Calculated properties

Crystal & Case & Method & Remark & Stable charge state at the VBM of amorphous In$_{3}$GaZn$_{2}$O$_{8}$ [e] & Defect charge state with the Fermi level at the conduction band edge of amorphous In$_{3}$GaZn$_{2}$O$_{8}$ [e] \\
\hline
interstitial F near the interface of amorphous HfO2 on amorphous In3GaZn2O8 & 0.6 Å into the amorphous HfO2 from interface 2, bonded to 1 Hf at charge +1, bonded to 2 Hf at charge -1 & TASK & one site in one model; shallow levels aren't counted; includes a wider rearrangement of the stack & 1 & -1 \\
O interstitial near the amorphous Al$_{2}$O$_{3}$/amorphous In$_{3}$GaZn$_{2}$O$_{8}$ interface & site 2.9 Å deep on the a-Al$_{2}$O$_{3}$ side of interface 2, coordination 2 Al + 1 In for q = +2, 2 Al + 1 Zn for q = -2 & r²SCAN & one site in one model; shallow levels aren't counted; includes a wider rearrangement of the stack; the defect moves or rebonds away from this site; its depth differs with its charge & 0.00 & -2 \\